Calculated properties

Within r2SCAN meta-GGA, ErS2 (I4/mmm) is found to have a formation energy per atom of -1.9 eV/atom.